Calculations on substitutional Ru on the Sb site (RuSb) in rhombohedral Sb2Te3 (space group #166) with DD-RSH-CAM yield a distance between Ru and its nearest neighbor Te in the -1 charge state of 2.67 Å and a Ru off-site displacement, q = -1 of 0.31 Å.